Compound	Space group	Case	Method	Remark	a_iso(¹¹B) [MHz]	Dipolar hyperfine coupling T of ¹¹B (A∥ = a_iso + 2T) [MHz]	¹¹B quadrupolar coupling constant CQ [MHz]	Spin density integrated over the atom's Voronoi cell [electrons]
h-BN	P63/mmc	N on B's site next to interstitial H, at the measured lattice, charge 0, spin 1/2, about Cs symmetry, nucleus: B with 3 N at 1.45 to 1.48 Å, 2.51 Å from the atom with the most spin, mean of 2 alike	DD-PBE0 on HSE06 geometries	-	9.23	2.59	3.48	0.035
4H-silicon carbide	P63mc, #186	pair made of sulfur on the carbon site and boron on the silicon site, 4H polytype, charge 0, spin 1/2, on the hexagonal site of C and the hexagonal site of Si, about Cs symmetry, nucleus: B with 3 C at 1.69 Å and 1 S at 2.09 Å, part of the defect, 3.61 Å from the atom with the most spin	PBEsol on HSE06 geometries	the cell is far too small for this state; sensitive to the k-mesh	0.37	0.16	2.69	0.001